cubic Mn3Ga in Fm-3m was studied in OFR2, where its net moment equals 0.00 μB per atom. As measured, Mn3Ga (cubic D0_3, Fm-3m) has a saturation moment per atom of 0.133 μB (film, 300 K, on V-buffered MgO, possible atomic disorder). tetragonal BaZnSi in No. 129 was studied in rev-vdW-DF2, where its net moment equals 0.00 μB per atom. ErNiZnSi2 in P4/nmm was studied in r2SCAN meta-GGA (remark: 4f moments left out), where its net moment equals 0.00 μB per atom. Within vdW-DF3-opt2, orthorhombic Ba3Al2Si3 in No. 63 is found to have a net moment of 0.00 μB per atom. monoclinic K4CuIn5Se10 in No. 9 was studied in r2SCAN meta-GGA, where its net moment equals 0.00 μB per atom. Within r2SCAN+rVV10, trigonal Pb4MgSeS4 in No. 156 is found to have a net moment of 0.00 μB per atom. Within r2SCAN+U, triclinic FeRh15O24 in No. 1 is found to have a net moment of 0.00 μB per atom. Within HSE06+D3, monoclinic BiSbOSe2 in No. 12 is found to have a net moment of 0.00 μB per atom.